First-principles data

| Formula | Space group | Functional | Calculated smallest direct gap [eV] |
|---|---|---|---|
| InGa3As2SbP | Pm | HISS | 0.603 |
| tetragonal In4NP2As | P-4m2 | HSE06 | 0.312 |